Calculated properties

Ta3TiC4 (No. 221), V(Ti)^{0} center, 32 atoms/cell / DFT (PBE) / avg. 1NN radial relaxation around the defect (+ outward, − inward): 0.057 angstrom / maximum displacement of a host atom from its unrelaxed position: 0.057 angstrom
hcp Mg, (0001)-oriented surface, 15.4 Å slab / rSCAN (remark: doubtful: it includes the strain energy of another functional's geometry) / surface energy: 0.5 J/m² [lab value: Mg (P63/mmc): mean surface energy 0.79 J/m²]
rutile GeO2 (P42/mnm), (001) surface, 4.3 Å film / DFT (LDA) / valence band maximum below the vacuum level: 7.0 eV
alpha-cristobalite SiO2 (No. 92) / DFT (PBEsol) / hole effective mass (harmonic mean over directions): 1.721 m_0
Bi5SbSe4Te5 (No. 156) / r2SCAN+D3(BJ) / heat of formation: -0.3 eV per atom
Zn2InAl3O8 (No. 8), Li(Zn) center (site 2 of 2), 1/4 substitution / DFT (PBE) / a-axis length: 17.18 angstrom / length of lattice vector b: 3.166 angstrom / unit cell dimension c: 5.524 angstrom / ⟨dNN⟩ (dopant site, 4-fold coordination): 1.974 angstrom / relative variation of the volume per atom: -1.065 %
ZnSiN2 (No. 160), C(N) center (next to 1 Si), -1.2% biaxial strain in the (0001) plane (indexed on the ordered cell), 25% C doping / DFT (LDA) / theoretical energy gap between occupied and unoccupied states: 0.000 eV
HfZrS4 (No. 12), nanosheet, N = 2 layers / HSE06@PBE / electron affinity χ: 4.9 eV
In2AlP3 (No. 156), V(In)^{0} center (site 2 of 2), pure-element reservoirs, 24-atom supercell / PBEsol+D3(BJ) (remark: doubtful: it includes the strain energy of another functional's geometry) / formation enthalpy: 4.2 eV
GaAlPAs (No. 25), V(Ga)^{0} center, pure-element reservoirs, 32-atom supercell / DFT (LDA) (remark: doubtful: it includes the strain energy of another functional's geometry) / formation enthalpy: 4.2 eV
Ru2Ni3PtAl6 (No. 8) / WC (remark: doubtful: it includes the strain energy of another functional's geometry) / heat of formation: -0.7 eV per atom
Ni3S2 (R32), under -3% of biaxial strain in the (0001) plane / DFT (LDA) / DOS near EF (about ±0.4 eV): 0.417 states/eV per atom
VMnP (No. 129), (100)-oriented surface, 8.7 Å slab / DFT (PBE) (remark: doubtful) / average nearest-neighbor distance: 2.342 angstrom / extent of the slab's atomic coordinates along the surface normal: 7.391 angstrom / minimum distance between any two atoms: 2.285 angstrom
LuSc3Au4Sn4 (No. 215) / r2SCAN+rVV10 / volume per atom: 23 Å^3/atom
Al3Ga3P2As3Sb (No. 8) / PET-MAD-S 1.6 (machine-learned potential) / bulk modulus B0: 68 GPa
hcp In (No. 194), substitutional vanadium impurity, 1/36 substitution / PET-OMat-S (machine-learned potential) / substitutional energy: 1.6 eV